At the HSE06 level, a (100) surface slab of AuCu2Zn (approx. thickness 8 Å, Pd instead of the outermost Au) shows a calculated band gap of 0.00 eV.
According to HSE06, a (001) surface slab of Ir2Ni (~12 Å slab cut parallel to {110} of the cubic parent structure, with Pd occupying the outermost Ir sites) has a calculated band gap of 0.00 eV.
At the PBEsol level, K3ScH5F [P1, #1] shows a calculated band gap of 2.94 eV.
According to LAK, CsNaZnS2 [C2/c] has a calculated band gap of 3.28 eV.